crystal; space group; functional; remark; result; measured
NpTc₂; R3̄m; r2SCAN; -; "site magnetic moment (max.) 3.30 μ_B; magnetisation μ_0M 0.61 T; magnitude of the spin polarization at the Fermi level 18 %; lowest energy among non-FM spin configurations, referenced to FM 10 meV per magnetic atom"; -
Fe(NH3)(NH2)Cl; P1; r2SCAN+rVV10; -; "site magnetic moment (max.) 3.22 μ_B; magnetisation μ_0M 0.00 T; lowest energy among non-FM spin configurations, referenced to FM -63.6 meV per magnetic atom"; -
tetragonal Mn₂B; I4/mcm; r2SCAN; -; "site magnetic moment (max.) 2.62 μ_B; magnetisation μ_0M 0.03 T; magnitude of the spin polarization at the Fermi level 39 %; lowest energy among non-FM spin configurations, referenced to FM -277 meV per magnetic atom"; -
BaVF₆; P1̄; r2SCAN+U; the magnetic order is undecided; "site magnetic moment (max.) 0.77 μ_B; magnetisation μ_0M 0.10 T; lowest energy among non-FM spin configurations, referenced to FM 0.0 meV per magnetic atom"; -
TiMnP; Pnma; r2SCAN; -; "site magnetic moment (max.) 2.33 μ_B; magnetisation μ_0M 0.61 T; magnitude of the spin polarization at the Fermi level 54 %; lowest energy among non-FM spin configurations, referenced to FM 38 meV per magnetic atom"; -
Cs₃MnS₄; P6̄; r2SCAN+rVV10; -; "site magnetic moment (max.) 2.96 μ_B; magnetisation μ_0M 0.00 T; lowest energy among non-FM spin configurations, referenced to FM -53 meV per magnetic atom"; -
6H-RbNiF₃; -; r2SCAN+U; -; "site magnetic moment (max.) 1.74 μ_B; magnetisation μ_0M 0.11 T; lowest energy among non-FM spin configurations, referenced to FM -44 meV per magnetic atom"; saturation magnetisation 0.125 T
Fr₂NaMnO₄; P2₁/m; r2SCAN+U; the magnetic order is undecided; "site magnetic moment (max.) 1.55 μ_B; magnetisation μ_0M 0.15 T; lowest energy among non-FM spin configurations, referenced to FM 0.0 meV per magnetic atom"; -